DFT results

crystal, symmetry, functional, result
ZnHg₄S₄Se, No. 1, PET-OMat-S (machine-learned potential), heat of formation -0.26 eV/atom
SrCuSF, No. 129, r2SCAN+D3(BJ), average electron effective mass 0.36 mₑ